Calculated properties

Task: estimate the DFT-PBE result for orthorhombic ordered Mg0.5Cd0.5Se in No. 43.
Answer: computed band gap Eg 1.57 eV

Q: What does PBE+U give for tetragonal Cu2Fe2O3 in No. 141?
A: The average volume per atom is 13.4 Å^3/atom.